DFT results

crystal & symmetry & functional & remark & result \\
\hline
TiNbAlC & P-6m2 & SevenNet-l3i5 (machine-learned potential) & without LO-TO splitting & highest phonon wavenumber at q = 0 (without LO–TO splitting) 545 1/cm \\
ordered La$_{3}$Al$_{0.5}$In$_{0.5}$N & No. 225 & DFT-PBE & - & volume 26.9 Å3/atom \\